formula	space group	case	functional	surface energy per unit area [J/m2]
RbHS	Cmcm	(100) surface, 7.3 Å film	PET-OMAD-S (machine-learned potential)	0.18